Computed values

Compound; Space group; Method; Shear modulus G [GPa]; E [GPa]
Nb2SiS6; No. 164; r2SCAN+rVV10; 32; 79
ScGe; No. 189; r²SCAN; 47; 118
Be3WN4; No. 121; r²SCAN; 115; 288
CoAl3O6; No. 7; r²SCAN; 165; 409
Tl6W2TeO18; No. 4; r2SCAN+rVV10; 32; 88
RbInTe2; No. 140; r2SCAN+rVV10; 13; 33
Li2CaMg4Al2N6; P-1; r²SCAN; 78; 186
Sc2Hf6N7; No. 225; LDA; 164; 406
BiAlWO6; No. 14; r²SCAN; 64; 165
CaAl2S4; No. 164; r²SCAN; 18; 46
Li2AgAlAs2; I-42d; r2SCAN+rVV10; 42; 104
La7O8Te2; No. 139; r2SCAN+D4; 18; 48
HgCd35Te28Se8; P-4m2; r2SCAN+rVV10; 13; 36
NaLa3Te4; No. 194; r2SCAN+rVV10; 14; 37
Ni18Ge7Si2; No. 187; r²SCAN; 45; 124
NaZr2N2Cl2; R-3m; r²SCAN; 27; 74
Sr2BiI; No. 141; r2SCAN+rVV10; 16; 41
Ti4MoB2HSe; No. 140; PBEsol; 144; 347
BeGaAlGeN4; No. 7; r²SCAN; 136; 334
Ba2GaTaO6; Fm-3m; r²SCAN; 93; 236
PtIn; No. 12; r²SCAN; 48; 130
Sr12Ge3SiO8; No. 197; r²SCAN; 37; 92
Cr7C5; C2/m; r²SCAN; 148; 364
rhombohedral NaNbO3; No. 161; PBEsol; 52; 136
NbFeAs; No. 216; r²SCAN; 105; 269
Na3As; Fm-3m; r2SCAN+rVV10; 16; 41
In8CAs7HS31; No. 1; r2SCAN+rVV10; 10; 27
RuSn4Te2; No. 164; r²SCAN; 12; 31
V2W2O11; No. 38; r²SCAN; 26; 64
Li2Sn3O7; No. 2; r2SCAN+rVV10; 46; 114
KNa2LaPd6B2; P6/mmm; r²SCAN; 21; 57
Ba2Ti13O22; No. 9; r2SCAN+U; 81; 207